We ran PBEsol on the band of the bend of OH bonded to Si (mixed with the motion of the slab's own bonds; Si-O stretch of OH bonded to Si; the 2nd highest in wavenumber of 3 such; one mode per cell) at the reacting site before the step O-H* + SiMe3(NEt2) → O-SiMe2(NEt2)* + CH4 on amorphous SiO2 surface with 4.1 OH groups per nm² (cell area 1.5 nm²) (remark: not checked against measurements; one small patch, and a learned potential made the glass; less sure, as it couples to atoms that were held) and found that its infrared intensity per cell for polarization perpendicular to the surface is 55 km/mol. We ran r2SCAN+rVV10 on the band of the Si-N stretch of NH bonded to Hf and Si (one mode per cell) at the reacting site after the step N-H* + Hf(NEtMe)4 → N-Hf(NEtMe)3* + HNEtMe on Si(100)-(2×1), with one NH2 and one H on each dimer, and every NH2 on the same side of the row (1.2 nm² cell) (remark: not checked against measurements; the product may have lower forms) and found that its infrared intensity per cell for polarization perpendicular to the surface is 54 km/mol.